crystal; symmetry; case; functional; average volume per atom [Å^3/atom]
Ge3Si3N8; #6; -; PET-MAD-S 1.6 (machine-learned potential); 11.3
Sb4Te3Se3; Cm; -1.5% biaxial strain in the (001) plane; PET-OMAD-S (machine-learned potential); 28.5
SnGe; F-43m; at 1 GPa; MACE-MPA-0 (machine-learned potential); 28.0
InGaAlP3; Cm; -; PET-MAD-S 1.6 (machine-learned potential); 22.0